First-principles data

Compound & Symmetry & Case & expt. & Functional & Remark & Result \\
\hline
KCuPtS₃ & C2/m & - & - & r2SCAN & - & energy of the cheapest swap of two unlike atoms 2.30 eV \\
Ti₃H₅O(0001) surface & P-3m1 & - & - & r2SCAN & - & surface energy 0.1 J/m2 \\
spinel CdAl2O4 & Fd-3m & - & - & HSE06 with spin-orbit coupling where it matters, over all directions & - & mean electron effective mass 0.35 m_e \\
PbF3 & Pmn21 & (100) surface & - & DD-RSH-CAM, as a correction to r2SCAN+rVV10 & - & ionisation energy by DD-RSH-CAM 10.48 eV; electron affinity by DD-RSH-CAM 5.67 eV \\
2H-TaS₂ & - & NM calculation & TaS2 (2s, P63/mmc): density = 6.93 g/cm³ (x-ray) & r2SCAN+rVV10 & - & density 7.00 g/cm³; states at Fermi level 0.757 per eV per atom \\
CsTi2As2O & P4/mmm & - & - & r2SCAN & the magnetic order is undecided & largest atomic moment 0.17 μB; magnetisation 0.04 T; size of the spin polarisation at Fermi level 37 %; lead of parallel spins over the best other order 0.0 meV per magnetic atom \\
Ni₃Ru₃Al₄Te₂ & P-4m2 & - & - & HSE06 & - & density 7.13 g/cm³; energy above competing phases 159 meV/atom \\
MgCrO₄ & P6₃mc & - & - & r2SCAN & - & net magnetic moment 0.0 μB/atom \\
La₃InO₆ & R-3 & - & - & HSEsol & - & formation energy -3.1 eV/atom \\
SrTa₂As₂O₉ & R-3m & Cuᵢ & - & r2SCAN+rVV10, against HSE06's band edges & relaxed again to a c axis 8% shorter than its try's & defect's donor level, below the conduction-band bottom 1.21 eV; defect's acceptor level, above the valence-band top 3.48 eV; defect's deepest level, from the nearer band edge 1.99 eV \\
Bi3Te4 & R-3m & - & - & r2SCAN+rVV10 & - & density 7.83 g/cm³; energy above competing phases 68 meV/atom; cohesive energy 2.71 eV/atom; states at Fermi level 0.47 per eV per atom \\
ZnSiN2 & I-42d & (100) surface & - & r2SCAN & - & surface energy 2.8 J/m2 \\
HfZr₃Fe₆Al₂ & R3m & - & - & r2SCAN & - & shear modulus 83 GPa; Young's modulus 206 GPa \\
NiTi₁₇N₁₈ & P4/mmm & - & - & r2SCAN & - & formation energy -1.8 eV/atom \\
Rb₂BaCa₂ThO₆ & C2/m & - & - & r2SCAN+U ΔSCF, scaled to measurement & - & estimated energy of Ce³⁺'s lowest 4f-5d absorption 2.17 eV \\
Cs₂CuBi & Cmcm & - & - & r2SCAN & - & calculated band gap 1.1 eV \\
Nb₃Mo₃TlIn₂B₆ & Immm & - & - & r2SCAN+rVV10 & - & formation energy -0.5 eV/atom \\
Pt₈Ag₁₄F & P2/m & - & - & r2SCAN & - & formation energy -0.1 eV/atom \\
Co₁₈Ge₁₇B & Imm2 & - & - & r2SCAN & - & density 7.99 g/cm³; energy above competing phases 96 meV/atom; cohesive energy 4.37 eV/atom; states at Fermi level 0.31 per eV per atom \\
In₂AlAs₃ & Cc & - & - & r2SCAN & - & electronic permittivity by r2SCAN 10.32 \\
BaSrSc₆Ti₂Os₆Sb₂ & Pmm2 & - & - & r2SCAN & - & formation energy -0.7 eV/atom \\
YThSi₂ & C2/c & - & - & r2SCAN & - & density 6.75 g/cm³; energy above competing phases 38 meV/atom; cohesive energy 5.62 eV/atom; states at Fermi level 0.63 per eV per atom \\
TaW2B3 & Cmcm & (131) surface & - & r2SCAN & - & work function 4.6 eV \\
Ta₂InC & P6₃/mmc & - & - & r2SCAN & - & volume 16 Å³/atom \\
Ag4Ga3AlTe8 & P-4 & - & - & r2SCAN+rVV10 & - & shear modulus 17 GPa; Young's modulus 46 GPa \\
CaLa₅Si₁₂ON₂₁ & P1 & - & - & HSE06 & - & calculated band gap 4.5 eV \\
Ti2Ni4Pd5Zn & P4/mmm & - & - & r2SCAN & - & volume 13 Å³/atom \\
Sc₄Pb₃ & I-43d & - & - & r2SCAN & - & calculated band gap 0.0 eV \\
Cs₂Cu₂SnO₄ & C2/c & - & - & the study of doping limits (r2SCAN, against HSE06's band edges) & - & p-type doping limit above the valence-band top 0.70 eV; n-type doping limit below the conduction-band bottom 0.39 eV \\
cubic perovskite BaSnO₃ & - & - & - & DD-r2SCANH with spin-orbit coupling & - & excess of the least direct gap over the band gap by DD-r2SCANH 0.38 eV \\
dolomite-type BaSn(BO₃)₂ & - & - & - & r2SCAN & - & volume 13 Å³/atom \\
Sc3Ti13C8 & R-3m & - & - & r2SCAN & - & volume 14 Å³/atom \\